Computed values

With PBEsol, we obtain for a random distribution of silicon vacancies in Ru2Si [Pnma] (6.2 defects per 100 lattice sites, i.e. 19% of the Si sublattice) (remark: many defects may have changed form on relaxing; a cell changed shape, which a film might not allow; not fully relaxed) a typical Si–Si nearest-neighbor distance of 3.16 Å, a typical separation of Si from its nearest Ru neighbour of 2.38 Å and a typical Ru–Ru nearest-neighbor distance of 2.61 Å.

Calculations on an In atom (neighbours O at 2.07, 2.13, 2.20 and 2.41 Å; nearest metal In at 3.06 Å; 1.82 Å from the defect) with the most spin in its sphere at an O vacancy (charge +1; the missing O was bonded to 3 In and 1 Zn; nearest metals In at 1.8 Å, In at 2.2 Å, Zn at 2.2 Å, In at 2.8 Å and In at 3.6 Å) in amorphous InZnO_x (In/Zn = 2/1) with HSE06 on r2SCAN geometries (remark: a learned potential made the glass; it may ionize in a larger cell; this form is never the stable one in HSE06) yield a local s spin magnetization inside the PAW sphere of 0.139 electrons, a p-electron spin moment of the atom within its PAW sphere of 0.060 electrons and a spin-up minus spin-down d occupation in the atom's PAW sphere of 0.007 electrons.

With DD-r2SCAN, we obtain for the rhodium interstitial in monoclinic HfO2 (total spin moment of 0 μB in the +1 charge state and 1 μB in the 0 charge state) (remark: one charge is never the lowest (negative U)) a charge-state transition level (1+/0) referenced to the VBM of 4.90 eV and a charge-state transition level (1+/0) under the CBM of 1.68 eV.

Calculations on the aqueous cleavage of the Si-F bond of Si(SiH3)3-F (a cluster model of silicon after a halogen's etch) by acid hydrolysis with H3O⁺ (3 further explicit waters, etchant at 1 mol/L, direct path with no adduct) with LC-ωPBE-D3(BJ)/SMD//B3LYP-D4 (remark: this method missed its lab check; probably too high, as the hydronium must stay beside the bond) yield a ΔGRC relative to isolated reactants (T = 25 °C) of 35.6 kJ/mol and a Gibbs free energy of the product complex relative to the separated reactants at 25 °C of 59.0 kJ/mol.

With r2SCAN, we obtain for SiC [P63mc] (polytype 4H, balanced biaxial tensile strain parallel to (11-20), thickness free to relax) a stored elastic energy when biaxially strained by 0.8% of 2.3 meV atom⁻¹, a stored elastic energy when biaxially strained by 2% of 14.4 meV atom⁻¹, a stored elastic energy when biaxially strained by 4% of 55.8 meV atom⁻¹, a stored elastic energy when biaxially strained by 6% of 121.2 meV atom⁻¹, a stored elastic energy when biaxially strained by 8% of 207.3 meV atom⁻¹ and a stored elastic energy when biaxially strained by 10% of 310.7 meV atom⁻¹.

Calculations on the post-reactive complex for WF6 + SiH(NH2)3 → WHF5 + SiF(NH2)3 (gas phase) (singlet; second reactant: a molecular model of a hydride on nitride; surface modeled: silicon nitride) with PW6B95-D3(BJ)//ωB97X-D3(BJ) (remark: not checked against measurements) yield an enthalpy at 298 K with respect to the infinitely separated reactants of -96.5 kJ/mol.

With rev-vdW-DF2, we obtain for the reaction SiHOC(CH3)(CHC(CH3)(O))* → acac* + SiH* on Si-terminated NiSi2(111) (acac: acetylacetonate) (remark: this method missed its lab check) a reaction barrier measured from the adsorbed reactant of 1.36 eV.

With LDA, we obtain for a 5-layer stack of WS2 in AbA CaC BcB AbA BaB stacking (sites lettered from the bottom, anions in capitals) (remark: not checked against measurements) a valence band maximum with respect to the top-surface vacuum level of -5.159 eV and a vacuum-aligned CBM (top-side vacuum reference) of -4.276 eV.